Calculated properties

Task: estimate the r²SCAN+rVV10 result for (H3O)2(N2O5)(NO3)2 [C2].
Answer: volumetric mass density 1.85 g/cm^3, signed distance to the hull of all other phases (positive above) 25 meV atom⁻¹ and E_coh per atom 3.62 eV atom⁻¹

Task: estimate the r2SCAN result for ScMg4Rh4Ga [R-3m].
Answer: volumetric mass density 6.68 g/cm^3, E_coh per atom 4.12 eV atom⁻¹ and electronic DOS g(E_F) 0.545 per eV per atom

Q: What does r²SCAN+rVV10 give for MgCd2As6O18 [R-3m]?
A: The volumetric mass density is 5.71 g/cm^3, the signed distance to the hull of all other phases (positive above) is 10 meV atom⁻¹ and the E_coh per atom is 4.33 eV atom⁻¹.

Q: What does r2SCAN give for Y7Ir16O45(BO3) [P31m]?
A: The volumetric mass density is 8.35 g/cm^3, the signed distance to the hull of all other phases (positive above) is 106 meV atom⁻¹ and the E_coh per atom is 5.55 eV atom⁻¹.

Q: What does r2SCAN give for Ce3N4 [I-43d]?
A: The volumetric mass density is 7.77 g/cm^3, the signed distance to the hull of all other phases (positive above) is 85 meV atom⁻¹ and the E_coh per atom is 5.94 eV atom⁻¹.

Task: estimate the r²SCAN+rVV10 result for CsTi6SnBi3 [C2/m] (no spin).
Answer: volumetric mass density 7.33 g/cm^3, E_coh per atom 4.13 eV atom⁻¹ and electronic DOS g(E_F) 0.808 per eV per atom

Task: estimate the r2SCAN result for Al3TiN4 [Pmn2_1].
Answer: volumetric mass density 3.50 g/cm^3, signed distance to the hull of all other phases (positive above) 240 meV atom⁻¹ and E_coh per atom 5.80 eV atom⁻¹

Q: What does r2SCAN give for Sc13Ge16 [Cmmm]?
A: The volumetric mass density is 5.12 g/cm^3, the signed distance to the hull of all other phases (positive above) is 39 meV atom⁻¹, the E_coh per atom is 4.71 eV atom⁻¹ and the electronic DOS g(E_F) is 0.46 per eV per atom.

Task: estimate the r²SCAN+rVV10 result for Sr8Bi3AsTe2 [C2].
Answer: volumetric mass density 5.61 g/cm^3, signed distance to the hull of all other phases (positive above) 2 meV atom⁻¹ and E_coh per atom 3.67 eV atom⁻¹

Task: estimate the r2SCAN result for MgNiPdIn [F-43m].
Answer: volumetric mass density 8.12 g/cm^3, signed distance to the hull of all other phases (positive above) 53 meV atom⁻¹, E_coh per atom 3.63 eV atom⁻¹ and electronic DOS g(E_F) 0.47 per eV per atom

Task: estimate the r2SCAN result for GaAl5O9 [C2/m].
Answer: volumetric mass density 4.05 g/cm^3, signed distance to the hull of all other phases (positive above) 16 meV atom⁻¹ and E_coh per atom 6.18 eV atom⁻¹

Task: estimate the r2SCAN result for Hf2In2N [P-6m2].
Answer: volumetric mass density 10.64 g/cm^3, signed distance to the hull of all other phases (positive above) 40 meV atom⁻¹ and electronic DOS g(E_F) 0.34 per eV per atom

Q: What does r²SCAN+rVV10 give for Sr2CuSiI [P6_3/mmc]?
A: The volumetric mass density is 4.59 g/cm^3, the E_coh per atom is 3.79 eV atom⁻¹ and the electronic DOS g(E_F) is 0.296 per eV per atom.

Task: estimate the r2SCAN result for SrMg2F6 [P-31m].
Answer: volumetric mass density 3.39 g/cm^3, signed distance to the hull of all other phases (positive above) 21 meV atom⁻¹ and E_coh per atom 5.11 eV atom⁻¹

Q: What does r2SCAN give for SiSe2 [Ibam]?
A: The volumetric mass density is 3.37 g/cm^3, the signed distance to the hull of all other phases (positive above) is 9 meV atom⁻¹ and the E_coh per atom is 3.76 eV atom⁻¹.
Experiment gives it a density of 3.65 g/cm³. Experiment gives SiSe2 (phase not stated) a cohesive energy of 3.61 eV per atom (heats of formation).

Task: estimate the r2SCAN result for Nb3Cu2Pb2 [Cmmm].
Answer: volumetric mass density 9.61 g/cm^3, E_coh per atom 4.58 eV atom⁻¹ and electronic DOS g(E_F) 0.583 per eV per atom

Task: estimate the PBEsol result for Zr8B5AsN4 [P6_3/mmc].
Answer: volumetric mass density 6.89 g/cm^3, signed distance to the hull of all other phases (positive above) 106 meV atom⁻¹ and electronic DOS g(E_F) 0.25 per eV per atom

Q: What does LDA give for La2NiP [Cmcm]?
A: The volumetric mass density is 6.25 g/cm^3 and the electronic DOS g(E_F) is 0.56 per eV per atom.

Task: estimate the r2SCAN result for CaAl2Te4 [I422].
Answer: volumetric mass density 4.47 g/cm^3, signed distance to the hull of all other phases (positive above) 37 meV atom⁻¹ and E_coh per atom 3.54 eV atom⁻¹

Q: What does r2SCAN give for BPH [Cm]?
A: The volumetric mass density is 2.08 g/cm^3, the signed distance to the hull of all other phases (positive above) is 55 meV atom⁻¹ and the E_coh per atom is 4.25 eV atom⁻¹.

Task: estimate the r2SCAN result for Li6MgZnP [P3m1].
Answer: volumetric mass density 1.93 g/cm^3, signed distance to the hull of all other phases (positive above) 71 meV atom⁻¹, E_coh per atom 2.12 eV atom⁻¹ and electronic DOS g(E_F) 0.20 per eV per atom

Q: What does r²SCAN+rVV10 give for La2SbN [C2/c]?
A: The volumetric mass density is 5.97 g/cm^3, the signed distance to the hull of all other phases (positive above) is 111 meV atom⁻¹ and the E_coh per atom is 5.51 eV atom⁻¹.

Q: What does r2SCAN give for LaF3 [P6_3/mmc]?
A: The volumetric mass density is 5.92 g/cm^3 and the E_coh per atom is 6.13 eV atom⁻¹.
Experiment gives LaF3 (P-3c1) a density of 5.936 g/cm³ and a cohesive energy of 6.13 eV per atom (heats of formation).

Q: What does r2SCAN give for Hg2OsO6 [P4_2/mnm]?
A: The volumetric mass density is 9.39 g/cm^3, the signed distance to the hull of all other phases (positive above) is 190 meV atom⁻¹, the E_coh per atom is 3.46 eV atom⁻¹ and the electronic DOS g(E_F) is 0.07 per eV per atom.